Calculated properties

formula  symmetry  case  functional  lowest Γ-point phonon frequency excluding acoustic modes (imaginary reported as negative) [cm⁻¹]
niobium oxide diiodide  C2, No. 5  under uniaxial strain of -1% in the [001] direction  r2SCAN+rVV10  54.21
Fe4GeSi3  R3  -  PET-OMat-S (machine-learned potential)  171.4
carbon  Fd-3m, No. 227  +1% (001) biaxial strain  r²SCAN  1297
In2PAs  P-4m2  -  GGA-PBEsol  55.81